DFT results

cubic BAs in F-43m, Mg substitutional on B, defects of charge -1 at 1×10²⁰ cm⁻³, 300 K, single-mode relaxation time approximation, no scattering by free electrons or holes by HSE06 (partly with r2SCAN force constants) + T-matrix and Boltzmann transport (remark: the same calculation in r2SCAN missed its lab check on dopants that give free carriers) → frequency below which phonons contribute 50% of κL 2.4 THz, cutoff phonon mean free path for 50% accumulation of κ_lat 380 nm
theta-Al2O3 in C2/m, N substitutional on O, minimum-energy configuration at every charge state by DD-r2SCAN (remark: not checked against measurements) → lowest principal value of the elastic dipole tensor for q = -1, EF = E_VBM (positive = expansive) 3.6 eV, middle eigenvalue of the elastic dipole tensor, charge state -1, EF at the valence band maximum (positive for lattice expansion) 4.8 eV, P_max(q = -1, EF = E_VBM), largest eigenvalue of the elastic dipole tensor (positive = expansion) 5.8 eV
reaction C2H2* → 2 CH* on Ni-terminated δ-Ni2Si(100) (axes b < a < c) by rev-vdW-DF2 (remark: this method missed its lab check; the saddle has no imaginary mode on a rigid slab; the surface itself rearranges; the barrier may be too low, as DFT didn't follow the whole path) → energy barrier for the surface reaction from the adsorbed initial state 1.61 eV, ETS relative to the gas-phase reactant -0.47 eV
the reaction Ta(NH2)F5* → Ta(NH2)F4* + F* on N-terminated ε-TaN(10-11) by r2SCAN+rVV10//rev-vdW-DF2 (remark: this method puts whole depositions too far uphill; a bond is so stretched that an adsorbate may be little more than its pieces) → reaction energy for separately adsorbed reactants and products -1.45 eV